DFT results

We ran DFT-r2SCAN on InAuMg2S4 (space group I-42m, No. 121) (remark: doubtful) and found that its hole eff. mass (directional harmonic avg.) is 0.578 mₑ.
When cubic AlN (space group F-43m, No. 216) (external pressure of 12 GPa) is calculated with DFT-PBEsol (remark: doubtful), the hole eff. mass (directional harmonic avg.) is 0.681 mₑ.
We ran r²SCAN+D3(BJ) on C4H7I2NS2 (space group Cc) (at 5 GPa) (remark: doubtful) and found that its hole eff. mass (directional harmonic avg.) is 2.308 mₑ.
When Au2CdGeS3Se (space group Cm) is calculated with SCAN+rVV10, the hole eff. mass (directional harmonic avg.) is 0.437 mₑ.
We ran rVV10 on C12H10Cl2ZnN2O4 (space group P-1, No. 2) (remark: doubtful) and found that its hole eff. mass (directional harmonic avg.) is 1.547 mₑ.
When Xe (space group Im-3m, No. 229) (sheared by +3.6% between the [001] and [110] axes) is calculated with HSE06+D3 (remark: doubtful), the hole eff. mass (directional harmonic avg.) is 2.006 mₑ.
When ZnPbSSe (space group P63mc, No. 186) is calculated with DFT-PBEsol (remark: doubtful), the hole eff. mass (directional harmonic avg.) is 0.548 mₑ.
When tetragonal scheelite VBiO4 (space group I41/a, No. 88) (biaxially strained by +1.6% in the (001) plane) is calculated with r²SCAN+SOC, the hole eff. mass (directional harmonic avg.) is 1.125 mₑ, the E_strained − E_unstrained is 4.343 meV per atom and the average in-plane normal stress (+ tensile, − compressive) is 3.336 GPa.
When Zn4BeSe5 (space group I-4, No. 82) is calculated with TASK, the hole eff. mass (directional harmonic avg.) is 0.360 mₑ.
We ran DFT-r2SCAN on AlZnCuSe3 (space group Cm, No. 8) (remark: doubtful) and found that its hole eff. mass (directional harmonic avg.) is 0.887 mₑ.
When tetragonal TiBaO3 is calculated with DFT-PBEsol (remark: doubtful), the hole eff. mass (directional harmonic avg.) is 1.181 mₑ.
We ran DFT (LDA) on C14H4Te12 (space group P21, No. 4) and found that its hole eff. mass (directional harmonic avg.) is 0.924 mₑ.